First-principles data

[DFT-r2SCAN] Cs2TiSe3 in Cmcm, -2% biaxial strain in the (010) plane: calculated E_g^dir = 1.057 eV